DFT results

- monoclinic ethenetetracarbonitrile in P2_1/c: r2SCAN+rVV10 average volume per atom 14.9 Å3/atom
- triclinic C2Cl9Lu5 in P-1: r²SCAN average volume per atom 21.5 Å3/atom
- trigonal LuYO3 (lutetium yttrium oxide) in P3m1: r²SCAN average volume per atom 13.1 Å3/atom
- trigonal Ga2V4O9 (gallium vanadium oxide) in P-3c1: r2SCAN+rVV10 average volume per atom 9.9 Å3/atom
- hexagonal InAl2N3 (indium aluminum nitride) in P6_3mc: r2SCAN+rVV10 average volume per atom 12.0 Å3/atom
- BaZn(CO3)2 in R3: r²SCAN average volume per atom 12.3 Å3/atom
- trigonal ordered Hf0.25Zr0.75N in P-3m1: r²SCAN average volume per atom 12.0 Å3/atom
- orthorhombic NaCuZrSe3 (sodium copper zirconium selenide) in Pnma: r2SCAN+rVV10 average volume per atom 21.9 Å3/atom
- triclinic VSe5 (vanadium selenide) in P-1: r2SCAN+rVV10 average volume per atom 24.6 Å3/atom
- triclinic Al(CH4ON2)(CH4PO3N2)(CH5PO3N2)2(OH)2 in P1: HSE06+D3 average volume per atom 9.7 Å3/atom
- Cd2Pb2SbP3 in C2: r2SCAN+rVV10 average volume per atom 28.8 Å3/atom
- trigonal HfTa2Te6 (hafnium tantalum telluride) in P-31m: vdW-DF-cx average volume per atom 26.7 Å3/atom
- tetragonal Ag23NaO32P8 in I-4: r2SCANh average volume per atom 13.6 Å3/atom
- BaAlIO6 in P312: HSE average volume per atom 14.3 Å3/atom
- monoclinic CsDyMo2O8 (cesium dysprosium molybdenum oxide) in P2/c: r²SCAN average volume per atom 16.1 Å3/atom
- hexagonal Bi3CaGeRh6 in P-6m2: r²SCAN average volume per atom 18.4 Å3/atom
- orthorhombic Cd4OS3 in Pmn2_1: r²SCAN average volume per atom 22.7 Å3/atom
- Li2ZnSiS4 in Pc: r2SCAN+rVV10 average volume per atom 19.2 Å3/atom
- Mg16InGa7P8N32 in Cm: r2SCANh average volume per atom 11.0 Å3/atom
- hexagonal CTeZr2 in P6_3/mmc: DFT-LDA average volume per atom 17.3 Å3/atom
- Bi3WO7 in C2: r²SCAN average volume per atom 14.8 Å3/atom
- triclinic Be35NbO36 (beryllium niobium oxide) in P1: r²SCAN average volume per atom 7.1 Å3/atom
- HfW2O8 in P213: r²SCAN average volume per atom 17.5 Å3/atom
- hexagonal PrPdSb (praseodymium palladium antimonide) in P6_3/mmc: r²SCAN average volume per atom 24.9 Å3/atom